Simulation summary

| Formula | System | Method | Remark | Result |
|---|---|---|---|---|
| Mo (110), bare | inhibitor layer of methanethiol (bound by MeSH → CH3S* + ½ H2), 1.54 nm² cell | rev-vdW-DF2//r2SCAN+rVV10 | r2SCAN+rVV10 missed its lab check on layers' densities and losses; its electronic state is in doubt | saturation coverage (until sites run out or further molecules gain over 2.0 eV less than the first) 7.8 molecules per nm² |
| a-SiO<sub>2</sub> (4.1 OH/nm²) | inhibitor layer of (3-aminopropyl)triethoxysilane (bound by APTES + H* → SiC7H18NO2* + C2H6O), 1.45 nm² cell | ωB97M-V//r2SCAN+rVV10 | r2SCAN+rVV10 missed its lab check on layers' densities and losses; one patch of a glass that a learned potential made; the slab has a lower form | saturation coverage (until sites run out or further molecules gain over 0.6 eV less than the first) 1.4 molecules per nm² |
| W (110), bare | inhibitor layer of pyridine (bound by pyridine → C5H4N* + ½ H2), 1.48 nm² cell | RPBE//r2SCAN+rVV10 | r2SCAN+rVV10 missed its lab check on layers' densities and losses | saturation coverage (until sites run out or further molecules gain over 2.0 eV less than the first) 4.7 molecules per nm² |
| amorphous HfO2 with 6.7 OH per nm² | inhibitor layer of pinacolborane (bound by HBpin + H* → BC6H12O2* + H2), 1.19 nm² cell | rev-vdW-DF2//r2SCAN+rVV10 | r2SCAN+rVV10 missed its lab check on layers' densities and losses; one patch of a glass that a learned potential made; sensitive to the site; the full layer is bonded otherwise than a lone molecule | saturation coverage (until sites run out or further molecules gain over 1.1 eV less than the first) 3.3 molecules per nm² |
| amorphous Si<sub>3</sub>N<sub>4</sub> with surface densities of 4.3 NH<sub>2</sub> and 4.3 NH per nm² | inhibitor layer of chlorotrimethylsilane (bound by SiMe3Cl + H* → SiC3H9* + HCl), 1.16 nm² cell | HSE06-D3(BJ)//r2SCAN+rVV10 | r2SCAN+rVV10 missed its lab check on layers' densities and losses; one patch of a glass that a learned potential made; the full layer is unfavourable at 200 °C and 100 Pa; the slab has a lower form; this layer may not form | saturation coverage (until sites run out or further molecules gain over 0.5 eV less than the first) 2.6 molecules per nm² |
| (OH + H)/Si(100)-(2×1) (1 OH and 1 H per dimer, all OH on the same side of the row) | inhibitor layer of (dimethylamino)trimethylsilane (bound by SiMe3(NMe2) + H* → SiC3H9* + C2H7N), 1.18 nm² cell | ωB97M-V//r2SCAN+rVV10 | r2SCAN+rVV10 missed its lab check on layers' densities and losses | saturation coverage (until sites run out or further molecules gain over 0.5 eV less than the first) 3.4 molecules per nm² |
| amorphous Al2O3 with 7.2 OH per nm² | inhibitor layer of 1,2,4-triazole (bound by triazole + OH* → C2H2N3* + H2O), 1.11 nm² cell | ωB97M-V//r2SCAN+rVV10 | r2SCAN+rVV10 missed its lab check on layers' densities and losses; another form might fill its gaps; one patch of a glass that a learned potential made; sensitive to the site; some protons have moved; the slab has a lower form | saturation coverage (until sites run out or further molecules gain over 0.6 eV less than the first) 2.7 molecules per nm² |
| CoSi<sub>2</sub>(111) terminating in a Si-Co-Si sandwich layer, without adsorbates | inhibitor layer of butanethiol (bound by BuSH → C4H9S* + H*), 1.10 nm² cell | RPBE//r2SCAN+rVV10 | r2SCAN+rVV10 missed its lab check on layers' densities and losses | saturation coverage (until sites run out or further molecules gain over 1.1 eV less than the first) 2.7 molecules per nm² |
| bare TiN(100) slab | inhibitor layer of 3-hexyne (bound by hexyne → C6H9* + ½ H2), 1.78 nm² cell | RPBE//r2SCAN+rVV10 | r2SCAN+rVV10 missed its lab check on layers' densities and losses; its electronic state is in doubt | saturation coverage (until sites run out or further molecules gain over 0.5 eV less than the first) 2.2 molecules per nm² |
| hydroxylated (-111) surface of monoclinic ZrO<sub>2</sub>, with 4.5 bridging OH groups per nm² | inhibitor layer of bis(dimethylamino)dimethylsilane (bound by SiMe2(NMe2)2 + H* → SiC4H12N* + C2H7N), 1.33 nm² cell | rev-vdW-DF2//r2SCAN+rVV10 | r2SCAN+rVV10 missed its lab check on layers' densities and losses | saturation coverage (until sites run out or further molecules gain over 0.5 eV less than the first) 2.3 molecules per nm² |
| Cu (111), bare | inhibitor layer of hexafluoroacetylacetone (enol) (bound by Hhfac → C5HO2F6* + ½ H2), 1.48 nm² cell | rev-vdW-DF2//r2SCAN+rVV10 | r2SCAN+rVV10 missed its lab check on layers' densities and losses | saturation coverage (until sites run out or further molecules gain over 0.5 eV less than the first) 2.7 molecules per nm² |
| a-TiO<sub>2</sub> (4.1 OH/nm²) | inhibitor layer of aniline (bound by aniline + OH* → C6H6N* + H2O), 1.46 nm² cell | optB88-vdW//r2SCAN+rVV10 | r2SCAN+rVV10 missed its lab check on layers' densities and losses; one patch of a glass that a learned potential made; the full layer is unfavourable at 200 °C and 100 Pa | saturation coverage (until sites run out or further molecules gain over 0.5 eV less than the first) 2.0 molecules per nm² |
| Ru (0001), bare | inhibitor layer of dichlorodimethylsilane (bound by SiMe2Cl2 → SiC2H5Cl2* + ½ H2), 1.57 nm² cell | rev-vdW-DF2//r2SCAN+rVV10 | r2SCAN+rVV10 missed its lab check on layers' densities and losses; a denser layer of further products may form; a molecule has in effect broken | saturation coverage (until sites run out or further molecules gain over 0.6 eV less than the first) 2.5 molecules per nm² |
| a-WO<sub>3</sub> with 4.1 OH/nm² (W native oxide model) | inhibitor layer of butylphosphonic acid (bound by BuPO3H2 + OH* → PC4H10O3* + H2O), 1.46 nm² cell | HSE06-D3(BJ)//r2SCAN+rVV10 | r2SCAN+rVV10 missed its lab check on layers' densities and losses; one more molecule would fit; one patch of a glass that a learned potential made | saturation coverage (until sites run out or further molecules gain over 0.6 eV less than the first) 2.0 molecules per nm² |